r2SCAN+rVV10 and r2SCAN predicts that MoS₂ (molybdenum disulphide) (P-6m2, #187) has a strongest infrared line wavenumber of 384 cm-1, an integrated intensity of the strongest infrared absorption band of 25.5 km/mol, a summed IR intensity ΣI_IR of 42.6 km/mol and a maximum polar LO phonon wavenumber of 473 cm-1.
r2SCAN+U+rVV10 and HSE06 gives CH₂CoO₃ (R-3, #148) a strongest infrared line wavenumber of 1597 cm-1, an integrated intensity of the strongest infrared absorption band of 904 km/mol, a summed IR intensity ΣI_IR of 3524 km/mol and a maximum polar LO phonon wavenumber of 3644 cm-1.
DFT (r2SCAN) gives CsBePO₄ (cesium beryllium phosphate) (Pnma, #62) a strongest infrared line wavenumber of 1034 cm-1, an integrated intensity of the strongest infrared absorption band of 886 km/mol, a summed IR intensity ΣI_IR of 5369 km/mol and a maximum polar LO phonon wavenumber of 1241 cm-1.
r2SCAN+U and HSE06 gives RbK₂Mn₂F₇ (I4/mmm, #139) a strongest infrared line wavenumber of 406 cm-1, an integrated intensity of the strongest infrared absorption band of 744 km/mol, a summed IR intensity ΣI_IR of 2419 km/mol and a maximum polar LO phonon wavenumber of 478 cm-1.
r2SCAN+U and HSE06 gives CuNiO₂ (C2/m, #12) a strongest infrared line wavenumber of 469 cm-1, an integrated intensity of the strongest infrared absorption band of 776 km/mol, a summed IR intensity ΣI_IR of 2001 km/mol and a maximum polar LO phonon wavenumber of 624 cm-1.
r2SCAN+rVV10 and HSE06 predicts that Nb₃Cl₈ (triniobium octachloride) (P-3m1, #164) has a strongest infrared line wavenumber of 261 cm-1, an integrated intensity of the strongest infrared absorption band of 1058 km/mol, a summed IR intensity ΣI_IR of 1781 km/mol and a maximum polar LO phonon wavenumber of 401 cm-1.
r2SCAN+U and HSE06 predicts that Ca₃Fe₃SbSi₂O₁₄ (P321, #150) has a strongest infrared line wavenumber of 849 cm-1, an integrated intensity of the strongest infrared absorption band of 2720 km/mol, a summed IR intensity ΣI_IR of 17014 km/mol and a maximum polar LO phonon wavenumber of 1018 cm-1.
r2SCAN+rVV10 and r2SCAN predicts that CH₄N₃Rb (rubidium guanidinate) (Pnma, #62) has a strongest infrared line wavenumber of 3336 cm-1, an integrated intensity of the strongest infrared absorption band of 1360 km/mol, a summed IR intensity ΣI_IR of 5262 km/mol and a maximum polar LO phonon wavenumber of 3463 cm-1.
PBEsol+U gives MnPd₃O₆ (Cmmm, #65) a strongest infrared line wavenumber of 592 cm-1, an integrated intensity of the strongest infrared absorption band of 1715 km/mol, a summed IR intensity ΣI_IR of 3915 km/mol and a maximum polar LO phonon wavenumber of 702 cm-1.
r2SCAN+U and HSE06 predicts that Na₂MnF₅ (P2₁/c, #14) has a strongest infrared line wavenumber of 564 cm-1, an integrated intensity of the strongest infrared absorption band of 216 km/mol, a summed IR intensity ΣI_IR of 1671 km/mol and a maximum polar LO phonon wavenumber of 669 cm-1.
r2SCAN+rVV10 and r2SCAN predicts that BaGa2Se4 (Cccm) has a strongest infrared line wavenumber of 214 cm-1, an integrated intensity of the strongest infrared absorption band of 525 km/mol, a summed IR intensity ΣI_IR of 1307 km/mol and a maximum polar LO phonon wavenumber of 279 cm-1.
r2SCAN+U and HSE06 predicts that RbV₅S₈ (Cm, #8) has a strongest infrared line wavenumber of 317 cm-1, an integrated intensity of the strongest infrared absorption band of 432 km/mol, a summed IR intensity ΣI_IR of 5063 km/mol and a maximum polar LO phonon wavenumber of 406 cm-1.
DFT (r2SCAN) gives CdZn₄Se₅ (I-4m2, #119) a strongest infrared line wavenumber of 201 cm-1, an integrated intensity of the strongest infrared absorption band of 525 km/mol, a summed IR intensity ΣI_IR of 1717 km/mol and a maximum polar LO phonon wavenumber of 241 cm-1.
r2SCAN+rVV10 and PBEsol+U predicts that BaCaMnTe3 (Cmcm) has a strongest infrared line wavenumber of 156 cm-1, an integrated intensity of the strongest infrared absorption band of 275 km/mol, a summed IR intensity ΣI_IR of 987 km/mol and a maximum polar LO phonon wavenumber of 224 cm-1.
DFT (r2SCAN) gives Hg3AsS4Br (P63mc) a strongest infrared line wavenumber of 198 cm-1, an integrated intensity of the strongest infrared absorption band of 801 km/mol, a summed IR intensity ΣI_IR of 2147 km/mol and a maximum polar LO phonon wavenumber of 383 cm-1.
r2SCAN+U and HSE06 predicts that glaserite-type Na₃Fe(PO₄)₂ has a strongest infrared line wavenumber of 1013 cm-1, an integrated intensity of the strongest infrared absorption band of 1599 km/mol, a summed IR intensity ΣI_IR of 10098 km/mol and a maximum polar LO phonon wavenumber of 1180 cm-1.
r2SCAN+rVV10 and r2SCAN predicts that Sr₂SiTe₂Se₂ (P2₁/m, #11) has a strongest infrared line wavenumber of 378 cm-1, an integrated intensity of the strongest infrared absorption band of 395 km/mol, a summed IR intensity ΣI_IR of 1526 km/mol and a maximum polar LO phonon wavenumber of 419 cm-1.
r2SCAN+rVV10 and HSE06 gives ReOF₄ (rhenium oxytetrafluoride) (C2/c, #15) a strongest infrared line wavenumber of 662 cm-1, an integrated intensity of the strongest infrared absorption band of 191 km/mol, a summed IR intensity ΣI_IR of 1225 km/mol and a maximum polar LO phonon wavenumber of 1132 cm-1.
r2SCAN+U and HSE06 gives CoMnP₂O₇ (P1, #1) a strongest infrared line wavenumber of 1068 cm-1, an integrated intensity of the strongest infrared absorption band of 1613 km/mol, a summed IR intensity ΣI_IR of 8650 km/mol and a maximum polar LO phonon wavenumber of 1219 cm-1.
DFT (r2SCAN) predicts that YNbIr₂Sb₂ (Pmn2₁, #31) has a strongest infrared line wavenumber of 183 cm-1, an integrated intensity of the strongest infrared absorption band of 254 km/mol, a summed IR intensity ΣI_IR of 1492 km/mol and a maximum polar LO phonon wavenumber of 255 cm-1.
DFT (r2SCAN) predicts that AgPS (Pnma, #62) has a strongest infrared line wavenumber of 497 cm-1, an integrated intensity of the strongest infrared absorption band of 152 km/mol, a summed IR intensity ΣI_IR of 347 km/mol and a maximum polar LO phonon wavenumber of 527 cm-1.
r2SCAN+U and HSE06 gives SrCo(PO4)2 (C2/m) a strongest infrared line wavenumber of 915 cm-1, an integrated intensity of the strongest infrared absorption band of 4916 km/mol, a summed IR intensity ΣI_IR of 14264 km/mol and a maximum polar LO phonon wavenumber of 1163 cm-1.
DFT (r2SCAN) predicts that BiRhO3 (Pnma) has a strongest infrared line wavenumber of 27 cm-1, an integrated intensity of the strongest infrared absorption band of 605 km/mol, a summed IR intensity ΣI_IR of 3931 km/mol and a maximum polar LO phonon wavenumber of 578 cm-1.
DFT (r2SCAN) gives LiTa₃O₈ (P2₁/c, #14) a strongest infrared line wavenumber of 240 cm-1, an integrated intensity of the strongest infrared absorption band of 2046 km/mol, a summed IR intensity ΣI_IR of 17401 km/mol and a maximum polar LO phonon wavenumber of 927 cm-1.